Simulation summary

1. Sc2CrH6 (space group Fm-3m), (111) slab, 15.0 Å film: DFT-PBEsol ionization energy 3.1 eV
2. LuIr3B2 (space group P6/mmm), neutral Vac_Lu defect, 36-atom cell, from the pure elements: r2SCAN+SOC (remark: doubtful: it includes the strain energy of another functional's geometry) E_f 3.9 eV
3. Ta2WAl (space group P4/mmm), (110) slab, 4.7 Å film: DFT-PBEsol calculated band gap 0.0 eV
4. InGa3AsSb3 (space group R3m): DFT-r2SCAN cell length a 4.333 angstrom, unit-cell edge length c 42.62 angstrom, calculated density 5.494 g/cm³, average nearest-neighbor distance ⟨d_NN⟩ 2.608 angstrom, minimum interatomic distance 2.461 angstrom
5. CdZnSe2 (space group I-42d), neutral Se_i defect, 32-atom cell, from the pure elements: DFT-HSE06 E_f 1.9 eV
6. Mg3Cd3STe5 (space group P3m1): DFT-HSE06 calculated widest band gap in the vicinity of the Fermi level 1.443 eV, calculated occupied-unoccupied gap 1.443 eV
7. MgGa2Al2 (space group I4/mmm), (100) slab, 10.3 Å film: PBEsol+D3 WF 4.3 eV
8. HfFe6Sn6 (space group P6/mmm): PBEsol+DMFT (remark: not the ground state) highest long-lived on-site d-electron moment in the paramagnetic (PM) phase 1.462 μB, highest instantaneous on-site magnetic moment of the d electrons 2.143 μB, quasiparticle mass renormalization 3.572
9. RbAgCl3 (space group C2/c): SevenNet-l3i5 (machine-learned potential) (remark: doubtful: it relaxed to a cell whose proportions differ from the given one's by over 8%) compression modulus 12 GPa
10. Fe2Co2Ni (space group I4mm): EAM (force field) c44 102.2 GPa, Poisson's ratio from the Hill-averaged bulk and shear moduli 0.349, polycrystalline longitudinal elastic wave velocity v_l 5.068 km s⁻¹, polycrystalline shear wave velocity 2.443 km s⁻¹, Debye temperature Θ_D from the average sound velocity 364.5 K
11. TaPt (space group P4/nmm): DFT-PBEsol density of states N(E) averaged over approximately E_F ± 0.4 eV 0.506 states/eV per atom
12. Sc2HfCu, film, in (110) orientation,, about 9 Å thick (on the ordered crystal's own axes), with Ag for the outermost Cu: DFT-r2SCAN density of states N(E) averaged over approximately E_F ± 0.2 eV 1.127 states/eV per atom
13. MgZn5SSe5 (space group Pm), neutral Zn vacancy (site 1 of 5), 24-atom cell: DFT-PBEsol avg. 1NN radial relaxation around the defect (+ outward, − inward) -0.117 angstrom, largest displacement of a host atom 0.195 angstrom
14. KAsSeO6 (space group P312), (11-20) slab, 9.7 Å film: HSE12s ionization energy 8.8 eV
15. Ca2Rh (space group Fm-3m), Pt_Rh defect, 1 in 16: DFT-r2SCAN energy of substitution -1.7 eV
16. LuGaB2O6 (space group R-3), N_O defect, 16.7% N: DFT-PBEsol (remark: doubtful) calculated widest band gap in the vicinity of the Fermi level 3.307 eV
17. Bi4O7 (space group P-1): DFT-r2SCAN (remark: doubtful) harmonic mean of the directional hole effective masses 1.969 m0
18. Te (tellurium) (space group P3_121), (0001) slab, 7.9 Å film: DFT-PBEsol WF 5.0 eV [lab value: Te (hexagonal, P3121): work function 4.95 eV]
19. RbO4I (space group I41/a), (100) surface, 9.0 Å film: MACE-MPA-0 (machine-learned potential) surface energy σ 0.3 J/m²
20. Hf2In4Ga (space group P4/mbm): r2SCAN-L density of states N(E) averaged over approximately E_F ± 0.4 eV 0.486 states/eV per atom
21. Heusler LiNi2Ge (space group Fm-3m): PBEsol+DMFT highest long-lived on-site d-electron moment in the paramagnetic (PM) phase 0.095 μB, highest instantaneous on-site magnetic moment of the d electrons 0.958 μB
22. Li8NbO6 (space group R-3), N_O defect, 8.33% N: DFT-r2SCAN density of states N(E) averaged over approximately E_F ± 0.4 eV 0.277 states/eV per atom
23. CaNiIn2 (space group Cmcm), (001) slab, 7.5 Å film: DFT-PBEsol surface energy σ 1.2 J/m²
24. ZrTiN (space group Pmmn): MACE-MPA-0 (machine-learned potential) Hill shear modulus 67.60 GPa, E_Hill 175.0 GPa, Poisson's ratio from the Hill-averaged bulk and shear moduli 0.294